Computed values

- sapphire (Al2O3), Pb_Al center, charge +1, atom: O with 3 Al at 1.84 to 2.00 Å and 1 Pb at 2.03 Å, 2.0 Å from the defect: HSE06 ΔSCF on r²SCAN geometries (remark: such values missed their lab check) O 1s core-level shift relative to the perfect crystal 0.77 eV
- otherwise H-covered Si(001)-2×1, reaction Si3H8(g) → Si2H5* + SiH3* (dissociative adsorption; Si2H5 goes to the Ge atom and SiH3 to the Si atom) at the two atoms of one dimer (bare Si and bare Ge), 2.36 nm² cell: transition-state theory on HSE06-D3(BJ)//r²SCAN+rVV10 (remark: r2SCAN+rVV10 missed its lab check on barriers) log k (base 10, s⁻¹) referenced to the adsorbed state, T = 800 °C 10.9, log k (base 10, s⁻¹) referenced to the adsorbed state, T = 1000 °C 11.2
- SiH3Cl on an otherwise clean Cu(111) surface, coverage 1.14 per nm², intact: rev-vdW-DF2 (remark: the same calculation in r2SCAN+rVV10 missed its lab check; at best metastable, as a reacted form is lower in r2SCAN+rVV10) E_slab+ads − E_slab − E_ads,free -0.39 eV
- Al (Fm-3m), Co on Al's site at the top of the slip by 1/6[11-2] on (111): r²SCAN nearest-neighbor distance of Co on the site nearest the fault plane 2.569 Å, nearest-neighbor distance of Co far from the fault 2.716 Å, relaxation volume Ω_rel in the bulk-like region distant from the fault -10.6 Å³